Calculated properties

Formula  System  Theory  Remark  Result
InGaZnO4 (amorphous, low density, 5.53 g/cm³)  O atom (bonded to 2 Ga and 1 Zn; 2.79 Å from the defect) at an O vacancy holding one H (charge -1; as H on metal; the missing O was bonded to 1 In, 2 Ga and 1 Zn; nearest metals Ga at 1.8 Å, In at 2.5 Å, Ga at 2.5 Å, Zn at 2.7 Å and Zn at 2.9 Å)  LAK on r2SCAN geometries  such values missed their lab check; a learned potential made the glass; it may ionize in a larger cell; metals trap two of the electrons, and in HSE06 such forms are almost never as stable as charge +1; includes a lasting rearrangement of the glass  ¹⁷O quadrupole coupling C_Q (eQV_zz/h) 5.55 MHz
a-In–Ga–Zn–O with cation ratio In:Ga:Zn = 1:3:2  O atom (bonded to 2 Ga and 1 Zn; 3.09 Å from the defect) at an O vacancy (charge +2; the missing O was bonded to 2 In and 1 Ga; nearest metals Ga at 2.0 Å, Ga at 2.4 Å, In at 2.4 Å, In at 3.0 Å and Ga at 3.0 Å)  LAK on r2SCAN geometries  such values missed their lab check; a learned potential made the glass; includes a lasting rearrangement of the glass; the sign means little, as η is near 1  ¹⁷O quadrupole coupling C_Q (eQV_zz/h) 5.02 MHz
amorphous Ga2O3 (a-Ga2O3)  O atom (bonded to 3 Ga; 3.32 Å from the defect) at interstitial H (charge -1; as a hydroxyl; nearest metals Ga at 2.4 Å, Ga at 2.7 Å, Ga at 3.6 Å, Ga at 3.7 Å and Ga at 3.7 Å)  LAK on r2SCAN geometries  such values missed their lab check; a learned potential made the glass; metals trap two of the electrons, and in HSE06 such forms are almost never as stable as charge +1  ¹⁷O quadrupole coupling C_Q (eQV_zz/h) 5.08 MHz
amorphous indium zinc oxide with an atomic In:Zn ratio of 1:1  O atom (bonded to 2 In and 1 Zn; to 1 In and 2 Zn without the defect; 2.36 Å from the defect) at interstitial H (charge -1; as H on metal; nearest metals Zn at 1.6 Å, In at 2.1 Å, In at 2.3 Å, Zn at 2.6 Å and Zn at 3.1 Å)  r2SCAN meta-GGA  such values missed their lab check; a learned potential made the glass; usually not the lowest form at this charge; includes a lasting rearrangement of the glass  ¹⁷O quadrupole coupling C_Q (eQV_zz/h) 3.70 MHz; EFG asymmetry parameter η 0.41